Simulation summary

With LDA, we obtain for Ga5Ge (Cmmm, orthorhombic) an average DOS within approximately ±0.2 eV of the Fermi level of 0.355 states/eV per atom.

Calculations on the (11-20) surface of Mn4AlSnC2 (P-6m2, hexagonal) (5.9 Å film) with HISS (remark: not the ground state; doubtful: it includes the strain energy of another functional's geometry) yield a specific surface energy of 1.24 J/m2.

Calculations on zirconium incorporated on the tungsten sublattice in 2H-WS2 (P6_3/mmc, hexagonal) (1 in 8) with LDA yield a maximum atom-resolved spin moment of 0.000 μ_B.

Calculations on the (001) surface of W2Mo9 (C2/m, monoclinic) (10.9 Å film) with SOGGA yield a WF of 3.79 eV.

With vdW-DF-C09, we obtain for the (001) surface of Sr2La2O5 (Cmce) (13.6 Å film) an E_vac − E_CBM of 0.76 eV.

With SevenNet-0 (machine-learned potential), we obtain for B5N4As (Imm2, orthorhombic) an isotropic shear modulus μ (Hill approximation) of 136.7 GPa, a VRH Young's modulus of 350.9 GPa, an isotropic Poisson ratio (VRH) of 0.284 and a calculated Vickers hardness (empirical relation) of 20.64 GPa.

With vdW-DF-C09, we obtain for the (100) surface of LuB2C (Pbam, orthorhombic) (13.3 Å film) a WF of 3.16 eV.

Calculations on a neutral N vacancy (site 3 of 8) in GaAl4B3N8 (Cm) (32-atom cell, from the pure elements) with r2SCAN+D4 yield an E_f of 5.24 eV.

With GGA-PBEsol, we obtain for the (110) surface of Hf4Pd (I4/mmm, tetragonal) (9.0 Å film) an average DOS within approximately ±0.2 eV of the Fermi level of 1.123 states/eV per atom.

With HSE, we obtain for the (110) surface of L21 MnCo2Al (9.9 Å film) (remark: doubtful) a WF of 4.49 eV.

Calculations on neutral interstitial oxygen in MgCrO4 (C2/m, monoclinic) (24-atom cell) with GGA-PBEsol yield a computed maximum gap around the Fermi energy of 1.446 eV and a computed E_LUMO − E_HOMO of 1.446 eV.

Calculations on BaSr2CrF8 (P-1) with MACE-MPA-0 (machine-learned potential) yield a frequency of the lowest Γ-point optical mode (negative values denote imaginary frequencies) of 68.17 cm^-1.

With MACE-MPA-0 (machine-learned potential), we obtain for Mn3FeCo10 (Pm, monoclinic) a mixing energy relative to Mn2Co5 and Fe2Co5 in the R-3m structure of -5.104 meV/atom.

Calculations on the (11-20) surface of CaScCu2Ge2 (P-3m1, trigonal) (4.2 Å film) with r²SCAN yield a mean nearest-neighbour distance of 2.552 Å, a film thickness measured between the outermost atomic centers of 2.257 Å and a shortest interatomic distance d_min of 2.452 Å.

Calculations on Cu2HfSe2Te (C2/m) with GGA-PBEsol yield a volume of 22.2 Å^3/atom.

Calculations on Rb6Zr3S2F16 (P1, triclinic) (middle pair) with CHGNet 0.3.0 (machine-learned potential) yield a defect pairing energy (negative when pairing is favourable) of -2.305 eV.